Simulation summary

1. Mg6 O8 V1 in Fm-3m: r2SCAN+U and HSE06 frequency of the most intense IR-active phonon 406 1/cm, integrated IR intensity (strongest peak) 5421 km/mol, total integrated IR intensity 10102 km/mol, highest polar longitudinal optical phonon frequency 737 1/cm
2. SrNb2O4 in Pbcm, electrons: HSE06 + spin-orbit coupling max. power factor/τ (T = 300 K) 18 ×10¹⁰ W/(m K² s), max. power factor/τ (T = 600 K) 34 ×10¹⁰ W/(m K² s), max. power factor/τ (T = 900 K) 46 ×10¹⁰ W/(m K² s)